DFT (r2SCAN) run on palladium diffusion in bulk face-centered cubic copper (remark: this method missed its lab check) finished: activation energy for migration of the Pd–vacancy pair on Cu sites = 0.95 eV